HSE06 gives Al2AsP in P-4m2 (remark: doubtful: it includes the strain energy of another functional's geometry) an energy of mixing from AlP and AlAs in the F-43m structure of 8.591 meV/atom. PBE predicts that ordered AlAs$_{0.25}$P$_{0.75}$ in P$\bar{4}$3m (remark: doubtful: it includes the strain energy of another functional's geometry) has an energy of mixing from AlP and AlAs in the F-43m structure of 6.257 meV/atom.